DFT results

Task: estimate the DFT-LDA result for a two-dimensional structure of Bi1 Sb1 Se2 Te1 (No. 10) (2 layers).
Answer: E_vac − E_VBM 5.38 eV

Task: estimate the DFT (PBE) result for a Ge1 Hf1 O7 Y2(010) slab (No. 8) (9.3 Å film).
Answer: E_vac − E_VBM 5.75 eV

Task: estimate the SCAN result for a Cd1 Mg2 O4 Zn1(11-20) slab (No. 156) (8.4 Å film).
Answer: E_vac − E_VBM 5.87 eV

Q: What does revPBE give for a two-dimensional structure of Bi3 Sb1 Se3 Te3 (remark: doubtful)?
A: The E_vac − E_VBM is 5.34 eV.